DFT results

| Compound | Space group | System | observed | Theory | Remark | Effective mass of electrons [m_e] |
|---|---|---|---|---|---|---|
| B-Ta$_2$O$_5$ | #15 | - | - | DFT-r2SCAN | - | 1.98 |
| C$_4$H$_4$N$_2$O$_3$ | #2 | at 3 GPa | - | rVV10 | - | 1.92 |
| Y$_2$Si$_2$O$_7$ | #227 | - | - | DFT-r2SCAN | - | 1.31 |
| higher manganese silicide Mn$_4$Si$_7$ | - | +1.6% uniaxial strain along [001], other dimensions held | - | LAK | - | 1.76 |
| Li$_4$CdN$_2$ | #12 | - | - | MN15-L | doubtful | 0.61 |
| ordered W$_{0.5}$Mo$_{0.5}$O$_3$ | #156 | - | - | DFT-PBEsol | - | 0.90 |
| As$_2$SSe$_2$ | #166 | +1.2% uniaxial strain along [11-20] | - | rev-vdW-DF2 | doubtful: the gap is so narrow that the bands may be inverted | 0.11 |
| BiNbO4 | Cmc21 | +1% uniaxial strain along [010] | - | DFT-PBEsol | doubtful | 0.79 |
| Kr | #194 | at 1 GPa | Kr (solid, Fm-3m) at ambient pressure: electron mass = 0.5 m_e (from Wannier series of methyl iodide impurity, impurity absorption spectra) | MS2 | - | 0.46 |
| ordered In$_{0.125}$Al$_{0.875}$As$_{0.875}$P$_{0.125}$ | #8 | +1.5% biaxial strain in the (100) plane | - | DFT-r2SCAN | doubtful | 0.33 |
| SrSn$_3$Ti$_4$O$_{12}$ | #38 | at 16 GPa | - | DFT-PBEsol | - | 0.78 |
| Na$_2$SiMoN$_4$ | #82 | +4.5% biaxial strain in the (001) plane | - | DFT-r2SCAN | - | 1.06 |